Computed values

At the HISS level, As substituting for N (As$_{N}$) in β-Si$_3$N$_4$ (N site, CN = 3 (Si), d$_{avg}$ = 1.74 Å, M = 1 μB (q = -1), 0 μB (q = -2), metastable at q = -1) (remark: one charge is never the lowest (negative U); this method missed its lab check) shows a (-2/-1) thermodynamic transition level above the valence band edge of 4.23 eV and a (-2/-1) thermodynamic transition level below the conduction band edge of 2.40 eV.
According to DFT (r2SCAN), Os substituting for In (Os$_{In}$) in bixbyite In$_2$O$_3$ (Ia$\bar{3}$) (global-minimum configuration found for each charge state) (remark: its two charges lie on unlike sites or axes; not checked against measurements) has a (+2/+3) thermodynamic transition level above the valence band edge of 0.10 eV, a pressure coefficient of the (+3/+2) transition level relative to the valence band maximum of -23 meV/GPa and a pressure dependence of the (+3/+2) level depth below E$_C$, d(E$_C$ − E$_T$)/dP of 56 meV/GPa.
According to DD-r²SCAN, C substituting for O neighboring C substituting for O (C$_{O}$–C$_{O}$) in β-Ga$_2$O$_3$ (global-minimum configuration found for each charge state) (remark: not checked against measurements) has a (+1/+2) thermodynamic transition level above the valence band edge of 3.55 eV, a pressure coefficient of the (+2/+1) transition level relative to the valence band maximum of -12 meV/GPa and a pressure dependence of the (+2/+1) level depth below E$_C$, d(E$_C$ − E$_T$)/dP of 56 meV/GPa.
At the r²SCAN with HSE06 band edges level, Se substituting for O (Se$_{O}$) in ferroelectric orthorhombic HfO$_2$ (4a site, nearest neighbours 3 Hf + 1 O, d$_{avg}$ = 2.21 Å) (remark: an unsure finite-size correction; the host's gap may be too narrow) shows a (+2/+4) thermodynamic transition level above the valence band edge of 1.30 eV and a (+2/+4) thermodynamic transition level below the conduction band edge of 4.78 eV.
According to G₀W₀@r²SCAN + r²SCAN+rVV10 relaxation energies, Hf on W's site in 2H-WSe2 (P63/mmc) (remark: spin-orbit coupling matters here, and is left out; less sure for a partly filled d or f shell; not converged with the cell's size; not checked against measurements) has a (-2/-1) thermodynamic transition level above the valence band edge of 0.79 eV.
According to r²SCAN+rVV10 with HSE06 band edges, Na substituting for W (Na$_{W}$) in tungstenite (WS$_2$) (P6$_3$/mmc) (remark: a charge may not be stable; an unsure finite-size correction) has a (-3/-2) thermodynamic transition level above the valence band edge of 1.54 eV and a (-3/-2) thermodynamic transition level below the conduction band edge of 0.04 eV.
At the DFT (r2SCAN) level, C substituting for O (C$_{O}$) in α-quartz SiO$_2$ (global-minimum configuration found for each charge state) (remark: not checked against measurements) shows a (-1/0) thermodynamic transition level above the valence band edge of 4.22 eV, a pressure coefficient of the (0/-1) transition level relative to the valence band maximum of -8 meV/GPa and a pressure dependence of the (0/-1) level depth below E$_C$, d(E$_C$ − E$_T$)/dP of 101 meV/GPa.
At the DFT (r2SCAN) level, a Si-site vacancy neighboring P substituting for C (V$_{Si}$–P$_{C}$) in 4H-SiC (P6$_3$mc) (hexagonal (h) Si site and quasicubic (k) C site, spin moment 0 μB (q = -1) and 1 μB (q = -2), metastable at q = -2) (remark: the same atoms are lower as another defect; this method missed its lab check) shows a (-2/-1) thermodynamic transition level above the valence band edge of 2.16 eV and a (-2/-1) thermodynamic transition level below the conduction band edge of 0.44 eV.
According to hybrid DFT (HSE06), vanadium substituting for Mo in 2H-MoS$_2$ (remark: less sure for a partly filled d or f shell; this method missed its lab check) has a (-1/0) thermodynamic transition level above the valence band edge of 0.16 eV and a (-1/0) thermodynamic transition level below the conduction band edge of 1.28 eV.
According to G₀W₀@r²SCAN + r²SCAN relaxation energies, a substitutional S dopant (S$_{Si}$) in diamond cubic Si (Fd$\bar{3}$m) (remark: not converged with the cell's size; not checked against measurements) has a (+1/+2) thermodynamic transition level above the valence band edge of 0.52 eV and a (0/+1) thermodynamic transition level above the valence band edge of 0.98 eV. In experiments on Si (Fd-3m), the defect level below the conduction band is 0.59 eV (for S, double donor, +/2+ transition, substitutional) and the defect level below the conduction band is 0.6 eV (for S, donor, substitutional, ionisation of S+).
According to DD-RSH-CAM, Al substituting for Sc (Al$_{Sc}$) in bixbyite Sc$_2$O$_3$ (Wyckoff 8a site, 6-fold coordinated by O, mean neighbour distance 2.12 Å) (remark: the carriers may be the host's own; a charge may not be stable; the host's gap may be too wide) has a (0/+2) thermodynamic transition level above the valence band edge of 1.41 eV and a (0/+2) thermodynamic transition level below the conduction band edge of 5.86 eV.
At the DFT (r2SCAN) level, Ni interstitial in a-CaMgSi$_2$O$_6$ (mean over the most stable site of each cell) (remark: not checked against measurements; a learned potential made the glass; charge or spin leaves the guest in some cells; inside a band) shows a (+2/+3) thermodynamic transition level above the valence band edge of -0.54 eV.